Calculated properties

Formula & Functional & Remark & Thermochemical threshold at 0 K [eV] \\
\hline
gas-phase dissociative ionization e⁻ + GeH2(PMe3) → GeH(PMe3) + H⁺ + 2 e⁻ & PBE0-D3(BJ)//ωB97X-D3(BJ) & not checked against measurements & 16.47 \\
gas-phase reaction e + SnHCl$_{2}$ → SnHCl + Cl⁺ + 2e & ωB97M-V//ωB97X-D3(BJ) & not checked against measurements & 15.44 \\
dissociative electron attachment to gas-phase (TaCl$_{5}$)2 yielding TaCl$_{5}$⁻ and TaCl$_{5}$ & PBE0-D3(BJ)//ωB97X-D3(BJ) & not checked against measurements & -1.79 \\
the gas-phase dissociative ionization e⁻ + InMe2(OSiH3) → InMe2 + SiH3O⁺ (rearranged) + 2 e⁻ & B2GP-PLYP-D3(BJ)//ωB97X-D3(BJ) & not checked against measurements & 10.48 \\
gas-phase dissociative electron attachment e⁻ + SiMe2(tBu) → SiMe2⁻ + tBu & B2GP-PLYP-D3(BJ)//ωB97X-D3(BJ) & not checked against measurements & 1.90 \\
the gas-phase dissociative ionization e⁻ + ReO2(NMe2) → ReO2⁺ + NMe2 + 2 e⁻ & CCSD(T)//ωB97X-D3(BJ) & not checked against measurements; some of this molecule's thresholds have a large triples correction; a ground state's spin is unsure & 13.72 \\
reaction SnBr(g) + e⁻ → Sn⁺(g) + Br⁻(g) + e⁻ & ωB97M-V//ωB97X-D3(BJ) & not checked against measurements & 7.09 \\
gas-phase Br⁺ formation via e⁻ + NBr → N + Br⁺ + 2e⁻ & B2GP-PLYP-D3(BJ)//ωB97X-D3(BJ) & not checked against measurements & 13.71 \\